Simulation summary

Calculations on BaSrTaN3 (space group C2/c) with r²SCAN shifted to the HSE06 gap yield a calculated absorption threshold measured from the band-gap energy of 0.58 eV, a direct absorption edge (α = 10 μm⁻¹) of 3.05 eV, a coefficient of direct absorption for 589 nm light of 0.00 per μm and a maximum theoretical PV efficiency for a 0.5-micrometer-thick absorber (direct absorption only) of 5.1 %.
With r²SCAN+rVV10, we obtain for Tl2HfCl6 (space group Fm-3m) a mean atomic volume of 26.9 A^3/atom.
Calculations on LiAgThSe3 (space group Cmcm) with r²SCAN+rVV10 shifted to the HSE06 gap yield a static index of refraction (electronic only) of 2.64, a high-frequency dielectric constant ε∞ of 6.98, a refractive index at 589 nm of 2.89, a birefringence in the long-wavelength limit of 0.123, a birefringence at a wavelength of 589 nm of 0.139 and a direct absorption edge (α = 1 μm⁻¹) of 2.80 eV.
With r²SCAN+rVV10, we obtain for CaLaY2Se4 (space group P2/m) (remark: metallic, and in good metals electrons carry most of the heat) a Pugh's ratio B/G of 1.79, a longitudinal sound velocity of 4.86 km/s, a sound velocity vT (shear mode) of 2.75 km/s, an average acoustic velocity of 3.06 km/s, a θ_Debye of 311 K and a κL,min of 0.67 W/m-K.
Calculations on CsPaBr6 (space group R-3m) with r²SCAN+rVV10 yield a per-atom electron population of the occupied Cs(5p) states of 6.0, a barycentre of the filled part of the Cs 5p band referenced to the valence band edge Ev of -7.14 eV, a per-atom electron population of the occupied Pa(6d) states of 2.6, a per-atom electron population of the occupied Pa(5f) states of 1.6, a barycentre of the filled part of the Pa 5f band referenced to the valence band edge Ev of -1.05 eV and a per-atom electron population of the occupied Br(4p) states of 5.2.
With r²SCAN+rVV10, we obtain for C13H13NO (space group P-1) a 11 component of the elastic stiffness tensor in Voigt notation of 17.8 GPa, a 12 component of the elastic stiffness tensor in Voigt notation of 12.8 GPa, a 13 component of the elastic stiffness tensor in Voigt notation of 8.6 GPa, a 22 component of the elastic stiffness tensor in Voigt notation of 15.5 GPa, a 23 component of the elastic stiffness tensor in Voigt notation of 6.8 GPa and a 33 component of the elastic stiffness tensor in Voigt notation of 37.0 GPa.
Calculations on Ba2Au6InGa (space group C2/m) with r2SCAN meta-GGA yield an average Bader charge of Ba of 1.42 e, an average Bader charge of Au of -0.67 e, an average Bader charge of In of 0.57 e and an average Bader charge of Ga of 0.63 e.
With r²SCAN+U, we obtain for NaMgUCl6 (space group P-31c) a formation enthalpy of -2.16 eV atom⁻¹.
With r2SCAN meta-GGA, we obtain for MgCuAu2 (space group P4/mmm) a worst-axis resistivity scaling figure of merit ρ0 × λ of 10.2 ×10⁻¹⁶ Ω m².
Calculations on K5H4Cl (space group R-3m) with HSE06 hybrid DFT yield a calculated Eg (direct) of 4.68 eV and a calculated E_gap with SO coupling of 4.68 eV.
Calculations on K2LaPaSe4 (space group P2/m) with HSE06 hybrid DFT yield a calculated bandgap energy of 0.00 eV.
Calculations on Ba5MgAg4 (space group P4/mmm) with r2SCAN meta-GGA yield a per-atom electron population of the occupied Ba(5p) states of 6.0, a mean energy of the filled barium 5p states measured from the Fermi level of -14.37 eV, a per-atom electron population of the occupied Ag(4d) states of 9.9 and a mean energy of the filled silver 4d states measured from the Fermi level of -4.87 eV.
With r2SCAN meta-GGA, we obtain for Ag2HfF6 (space group P4_2/mnm) an average Bader charge of Ag of 0.83 e, an average Bader charge of Hf of 2.91 e and an average Bader charge of F of -0.76 e.
With r2SCAN meta-GGA, we obtain for Zn2AlCr3S8 (space group R-3m) an effective mass of electrons in the (001) plane of 0.65 m₀ and an electron effective mass along [001] of 1.4 m₀.
Calculations on Ni15AlGe4 (space group P4/mmm) with r2SCAN meta-GGA yield a per-atom electron population of the occupied Ge(4p) states of 3.0 and a mean energy of the filled germanium 4p states measured from the Fermi level of -4.98 eV.
Calculations on Sc4Ge3 (space group I-43d) with r2SCAN meta-GGA yield a N_3d(EF) of Sc in states/(eV·Sc atom) of 0.18, a N_4s(EF) of Ge in states/(eV·Ge atom) of 0.001 and a N_4p(EF) of Ge in states/(eV·Ge atom) of 0.008.
With r2SCAN meta-GGA, we obtain for monoclinic RbH2PO4 (space group P21/c) a Pugh's ratio B/G of 2.43, a longitudinal sound velocity of 3.79 km/s, a sound velocity vT (shear mode) of 1.95 km/s, an average acoustic velocity of 2.18 km/s, a θ_Debye of 274 K and a κL,min of 0.76 W/m-K.
With HSE06 hybrid DFT, we obtain for InCr2S4 (space group Fd-3m) a calculated bandgap energy of 0.00 eV.
With r²SCAN+U, we obtain for Co3(AsO4)2 (space group I-4) an ab-plane hole mass of 13 m₀.
Calculations on YHBr2 (space group R3m) with r²SCAN + spin-orbit coupling yield a VB spin splitting of 0.00 meV and a spin-orbit-induced spin splitting in the conduction band of 1 meV.
With r²SCAN+U, we obtain for Ba2MnPtO6 (space group P-3m1) a calculated density of 7.12 g cm⁻³.
With r²SCAN+rVV10, we obtain for Y2MnSe4 (space group Fd-3m) a Vzz(Y) of 1.07 ×10²¹ V/m², a η of the EFG at Y of 0.01, a Vzz(Mn) of 0.00 ×10²¹ V/m², a Vzz(Se) of 8.33 ×10²¹ V/m² and a η of the EFG at Se of 0.00.
Calculations on Gd3In (space group Pm-3m) with r2SCAN meta-GGA yield a shortest Gd–Gd distance of 3.46 Å and a shortest Gd–In bond length of 3.46 Å.
Calculations on CaPt2Si (space group Pnma) with r2SCAN meta-GGA yield a Re εr at 633 nm wavelength of 0.96 and an ε2 at 633 nm of 16.